Simulation summary

According to PET-OMat-S (machine-learned potential), FePb<sub>2</sub> [P4<sub>2</sub>/mnm] has a bulk modulus of 75 GPa.
According to revPBE, Fe<sub>4</sub>CoNi<sub>3</sub> [P4mm] (-1.2% (100) biaxial strain) has a density of states within about 0.2 eV of the Fermi level of 0.939 states/eV per atom, a spin polarisation near the Fermi level of -50.37 % and a largest spin moment on one atom of 2.512 μB.
At the DFT (PBE) level, HfSiC<sub>2</sub> [P3m1] (uniaxial strain ∥ [0001]: -1%) shows a mean electron effective mass of 0.31 electron masses.
At the revPBE level, O3-sodium cobalt oxide [R-3m] shows a volume of 9.9 Å³ per atom.
At the DFT-LDA level, GaBNP [P3m1] (4 GPa) shows a density of states within about 0.2 eV of the Fermi level of 0.162 states/eV per atom and a mean Fermi velocity of 11.86 10⁵ m/s.
At the CHGNet 0.3.0 (machine-learned potential) level, Fe<sub>2</sub>Co<sub>3</sub>PtNi<sub>2</sub> [Pmmm] (-2% (001) biaxial strain) shows a volume of 11.5 Å³ per atom.
According to LAK, Ta5NbSb2 [P-4m2] (-2% biaxial strain in the (001) plane) has a volume of 18.5 Å³ per atom.
According to vdW-DF-C09, SnGeN2 [Ima2] (-0.75% biaxial strain in the (001) plane) has a hole mass (harmonic mean over directions) of 0.537 m_e, an energy relative to the unstrained cell of 1.164 meV/atom and a mean in-plane stress, positive in tension of -1.803 GPa.